formula	symmetry	case	theory	electron affinity [eV]
cesium barium iodide (Cs$_{2}$BaI$_{4}$)	C2/m	(010) face, 7.6 Å thick	SG4	2.01
Ba3In2O4S2	I4/mmm	(101) surface, 8.4 Å film	HISS	3.42
Pb5CdS6	P-3m1	(10-10) surface, 10.7 Å film	HISS+SOC	4.17
(100) ordered Cd$_{0.2}$Zn$_{0.8}$S$_{0.8}$Se$_{0.2}$ surface	I$\bar{4}$m2	3.9 Å thick	r²SCAN	3.29